Calculated properties

DFT (r2SCAN) gives Al3Sc (Pm-3m) (L12 structure, in compression along [110], other stresses relaxed) (remark: past the first instability in r2SCAN) a minimum Al–Al distance at maximum stress among atoms that are neighbors in the unstrained crystal of 2.02 Å, a d_max(Al–Al) at peak stress over the neighbour pairs of the undeformed lattice of 2.98 Å, a min. Al-Sc distance at max. stress (neighbors defined at zero strain) of 2.02 Å and a length of the longest original Al–Sc bond at the stress maximum of 2.98 Å.